rhombohedral Cu₂Bi₄Te (R3̄m) was studied in r2SCAN+rVV10, where its shear modulus μ equals 14 GPa and its Young modulus equals 38 GPa.

Within r²SCAN, tetragonal zinc germanate (Zn₂GeO₄) (P4₁22) is found to have a shear modulus μ of 78 GPa and a Young modulus of 205 GPa.

Within r2SCAN+rVV10, monoclinic Cs₅LaBi₄Te₁₀ (C2/m) is found to have a volume per atom of 40.8 Å3/atom.

LiZn2AlS4 (Pmn21) was studied in an optimally tuned hybrid (PBE-based, with a spin-orbit correction), where its calculated band gap indirectness (E_dir − Eg) from the optimally tuned hybrid equals 0.00 eV.

Ni6In4SnBi3 (R3m) was studied in r²SCAN, where its density equals 8.87 g/cc, its formation energy ΔEcp relative to the most competing phases equals 43 meV per atom, its energy of cohesion equals 3.52 eV/atom and its DOS at the Fermi level equals 0.58 per eV per atom.

hexagonal MnRu₃ (P6₃/mmc) was studied in r²SCAN, where its maximum local magnetic moment equals 3.27 μ_B, its magnetisation μ0M equals 0.25 T, its modulus of the electron spin polarization P(EF) equals 4 % and its magnetic energy difference ΔE = E_other − EFM (lowest-energy other order) equals 167 meV per magnetic atom.

orthorhombic GaTi₂Sn₈TaO₁₆ (C222) was studied in r2SCAN+U, where its formation energy from the elements equals -2.11 eV/atom.

Within the study of doping limits (r2SCAN, against HSE06's band edges), orthorhombic Ba₂AgTaO₅ (Cmcm) is found to have an n-type pinning energy below the CBM of 1.49 eV.

Within HSE, portlandite calcium hydroxide is found to have a calculated direct band gap of 6.05 eV.

La9Pt26B10 (I4/mmm) was studied in r²SCAN, where its magnetization M equals 0.00 μB/atom.

Zn3Be8GaTe12 (P1) (no spin) was studied in r2SCANh, where its calculated band gap Eg equals 1.12 eV.

tetragonal SrCaRu₂Al₂B (I4mm) was studied in r²SCAN, where its shear modulus μ equals 50 GPa and its Young modulus equals 118 GPa.

Within r²SCAN, monoclinic Na₂Li₂Sr₂CaSi₂N₆ (Cm) is found to have a magnetization M of 0.00 μB/atom.

cubic Ba₂BiScO₆ (Fm3̄m) was studied in r2SCAN+rVV10, where its bulk modulus B equals 143 GPa.

orthorhombic carbon dioxide (CO₂) (Cmce) was studied in r2SCAN+rVV10, where its magnetization M equals 0.00 μB/atom.

the tetragonal Cu₃S₂(101) surface (P4̄2₁m) was studied in r²SCAN, where its surface energy per unit area equals 0.47 J m⁻².

Within r2SCAN+rVV10, monoclinic GdAg₁₂Cd₁₁ZnGa₁₁Te₃₆ (Cm) (remark: the magnetic order is undecided) is found to have a maximum local magnetic moment of 7.05 μ_B, a magnetisation μ0M of 0.04 T and a magnetic energy difference ΔE = E_other − EFM (lowest-energy other order) of 0.0 meV per magnetic atom.

tetragonal Pd₂Al (I4/mmm) was studied in r²SCAN, where its density equals 9.26 g/cc, its formation energy ΔEcp relative to the most competing phases equals 28 meV per atom, its energy of cohesion equals 4.73 eV/atom and its DOS at the Fermi level equals 0.33 per eV per atom. In experiments on Pd2Al (Pnma), the density is 9.339 g/cm³ (X-ray).

A neutral Al vacancy in Li2Al2SeS3 (C2) (Al-rich) was studied in r²SCAN, where its energy of formation equals 6.44 eV.

Bi12Ga11BO48 (Cmm2) (no spin) was studied in HSE, where its calculated band gap Eg equals 0.88 eV.

The (112) surface of LaAsO4 (I41/a) was studied in r²SCAN, where its surface energy per unit area equals 0.89 J m⁻².

KTaN2 (R-3m) was studied in r2SCAN+rVV10, where its magnetization M equals 0.00 μB/atom.

Within r²SCAN, Co5Ge (Cmme) is found to have a maximum local magnetic moment of 2.08 μ_B, a magnetisation μ0M of 1.50 T, a modulus of the electron spin polarization P(EF) of 68 % and a magnetic energy difference ΔE = E_other − EFM (lowest-energy other order) of 45 meV per magnetic atom.

orthorhombic Ho₂MgGeO₆ (Pmc2₁) was studied in HSE, where its volume per atom equals 12.3 Å3/atom.

orthorhombic TaRh₄Zn₂ (Cmmm) was studied in r²SCAN, where its calculated band gap Eg equals 0.00 eV.

the monoclinic Ti₅Re₂O₁₄(211̄) surface (P2₁/c) was studied in r²SCAN, where its CH₄ adsorption energy ΔE_ads in the molecular state from r2SCAN equals -0.43 eV.

Within RPBE, the rhombohedral HfTi₃C₃N(011̄8) surface (R3m) (remark: on the second side of (01−18), N next to Hf, H to C) is found to have a RPBE energy of NH₃ fragments coadsorbed on neighboring sites of -0.57 eV.

Co2O3 (C2/c) was studied in r2SCAN+U+rVV10, where its energy barrier for interlayer sliding equals 0.14 meV/Å².

monoclinic Pb₂Bi₂₅ThAsSe₂₇ (Cm) was studied in r2SCAN+rVV10, where its formation energy from the elements equals -0.41 eV/atom.

Within r²SCAN, MgZn5BeAl10GeO24 (Cm) is found to have a magnetization M of 0.00 μB/atom.

Within HSE, tetragonal BiScSnO₆ (P4₂nm) is found to have a calculated band gap Eg of 2.38 eV.

Within r²SCAN, the (151) surface of Sc4TaC4 (C2/m) is found to have an electron work function of 3.66 eV.